aqueous cleavage of the Si-O bond of Si(CH3)(OCH3)(CH2OC(O)(C(CH3)(=CH2)))-OCH3 by OH⁻, 3 extra explicit H2O, [etchant] = 1 M, associative pathway by r²SCAN-D4/SMD//B3LYP-D4 (remark: this method missed its lab check; the change with temperature is unreliable) → log10 of the reaction rate per bond in 1/s from the Eyring equation at 80 °C with 1 M etchant 3.2
amorphous MoO$_3$ with 4.1 OH/nm² (model of the native oxide on Mo), reaction [C4H9S]* + HfCl4 → Cl* + [C4H9S]HfCl3 at a full inhibitor layer of butanethiol (bound by BuSH + OH* → C4H9S* + H2O; 4.1 per nm²), lateral cell area 1.46 nm², under 10 Pa of gas by transition-state theory on optB88-vdW//r²SCAN+rVV10 (remark: not checked against measurements; from a constrained structure, not a true saddle; one patch of a glass that a learned potential made; the products lie above the transition state; the separated products may be too high; with estimated vibrations) → log₁₀ of the net reaction rate per surface site (s⁻¹) at 150 °C, side reactions ignored -6.9, log₁₀ of the net reaction rate per surface site (s⁻¹) at 250 °C, side reactions ignored -5.6, log₁₀ of the net reaction rate per surface site (s⁻¹) at 350 °C, side reactions ignored -4.8
gaseous Mo(EtCp)H2⁺, triplet, rearranged, cation of: (ethylcyclopentadienyl)dihydridomolybdenum by ωB97X-D3(BJ) → Hirshfeld atomic charge of Mo 0.60 e, Mo Hirshfeld spin population 1.79
amorphous InGaZnO$_4$ with a low mass density of 5.24 g cm⁻³, O atom (bonded to 3 In; 3.52 Å from the defect) at interstitial H (charge -1; as H on metal; nearest metals In at 1.9 Å, In at 2.1 Å, Ga at 3.1 Å, Zn at 3.3 Å and Zn at 3.5 Å) by HSE06 on r²SCAN geometries (remark: such values missed their lab check; a learned potential made the glass; usually not the lowest form at this charge) → C_Q (e²qQ/h) of ¹⁷O 5.12 MHz